Formula  Symmetry  Case  Functional  Remark  HSE06 minimum same-k energy spacing from the lowest conduction band to the next near the conduction band minimum (up to 5 eV) [eV]
Ga2MgGeN4  Pmn21  -  HSE06  -  2.31
Bi2Sr3BaO  I4mm  -  HSE06  -  0.62
La2SrO4  Fd-3m  -  HSE06  -  0.12
ZnV2O6 (zinc metavanadate)  C2/m  -  HSE06  -  0.07
Sr3Ga2O6  P21/c  carriers: electrons  HSE06  -  1.06
GdInO3 (gadolinium indate)  P63cm  carriers: electrons  HSE06  without spin-orbit coupling  0.92
WZn3N4  Pmn21  -  HSE06  -  0.02
perovskite YGaO3  Pnma  -  HSE06  -  1.85
La4Ga6O15  Ima2  -  HSE06  -  1.44
GaTa3O9  C2/c  -  HSE06  -  0.18
MgZrO3  R3c  carriers: electrons  HSE06  -  0.03
PbAlO(BO3)  Pnma  -  HSE06  -  0.33
lanthanum stannate pyrochlore  -  -  HSE06  -  1.78
monoclinic lanthanum tantalate  -  -  HSE06  -  0.00
Ho3ScO6  R-3  -  HSE06  without spin-orbit coupling  0.46
GaBi3O6  Cmc21  -  HSE06  -  0.31
Ruddlesden–Popper Sn2Ba3O7  -  -  HSE06  -  1.83
PdZnLa2O6  P21/c  -  HSE06  -  0.01
monoclinic strontium aluminate  -  -  HSE06  -  2.03
LaP3O9 (lanthanum metaphosphate)  C2221  -  HSE06  -  0.33
Zn2GeO4  R-3  -  HSE06  -  2.78
Al4SiC4  P63mc  -  HSE06  -  0.09
GaAlSb2  R3m  carriers: electrons  HSE06  -  0.95
CaGe4O9  C2  -  HSE06  -  2.99